Simulation summary

monoclinic Hf2 N3 Y2 (100) surface [C2/m, No. 12], Hf-terminated, with 2 N beneath; r2SCAN meta-GGA; work function 4.0 eV
half-Heusler YPdSb (111) surface [F-43m, No. 216], terminated by a half layer of Y, with Pd beneath; r2SCAN meta-GGA; work function 2.2 eV
LiIrB [Fddd], (011) surface, ending in Li over Ir; r2SCAN meta-GGA; work function 3.4 eV
CaGa2As2 [P63/mmc], (10-11) surface, ending in half a plane of CaGa2 over Ga; r2SCAN meta-GGA; work function 4.0 eV